- Y4P2TeSe (C2/m): r²SCAN average nearest-neighbor distance around Te (CN = 6) 3.099 angstrom, average nearest-neighbor distance around Se (CN = 6) 3.031 angstrom
- monoclinic Sb₄Se₄TeS (C2/m): r2SCAN+D3(BJ) average nearest-neighbor distance around Te (CN = 6) 3.074 angstrom, average nearest-neighbor distance around S (CN = 6) 2.965 angstrom
- Sr8S2TeSe5 (Immm): HSE average nearest-neighbor distance around Te (CN = 6) 3.231 angstrom